First-principles data

Ge7Si9 in Pm (-2.4% biaxial strain in the (010) plane) was studied in PBEsol, where its maximum distance from Ge to its first-shell neighbors equals 2.420 Å and its strain component in the direction normal to (010) equals 1.374 %. Within LDA, Ge<sub>2</sub>Si in Pmn2<sub>1</sub> (-4.5% uniaxial strain along [001]) is found to have a maximum distance from Ge to its first-shell neighbors of 2.422 Å and an average transverse strain of 1.416 %. ordered Ge<sub>1.5</sub>Si<sub>1.5</sub>N<sub>4</sub> in Pm (+0.5% uniaxial strain along [001]) was studied in PBEsol, where its maximum distance from Ge to its first-shell neighbors equals 1.881 Å and its average transverse strain equals -0.146 %. Si<sub>2</sub>GeO<sub>6</sub> in C222 (+0.8% uniaxial strain along [100]) was studied in PBE, where its maximum distance from Ge to its first-shell neighbors equals 1.745 Å and its average transverse strain equals -0.280 %. Within PBE, Ni4GeSi3 in Pm (+1% uniaxial strain along [100]) is found to have a maximum distance from Ge to its first-shell neighbors of 2.750 Å and an average transverse strain of -0.308 %. Within PBEsol, ordered FeGe<sub>1.5</sub>Si<sub>0.5</sub> in Fmm2 is found to have a maximum distance from Ge to its first-shell neighbors of 3.113 Å. ordered WGe<sub>0.5</sub>Si<sub>1.5</sub> in Cm (-3.6% biaxial strain in the (001) plane) was studied in PBE, where its maximum distance from Ge to its first-shell neighbors equals 2.687 Å and its strain component in the direction normal to (001) equals 2.046 %. Sn<sub>2</sub>Ge<sub>2</sub>SSe<sub>3</sub> in Pm (+1.5% biaxial strain in the (001) plane) was studied in r2SCAN+rVV10, where its maximum distance from Ge to its first-shell neighbors equals 2.598 Å and its strain component in the direction normal to (001) equals -0.892 %.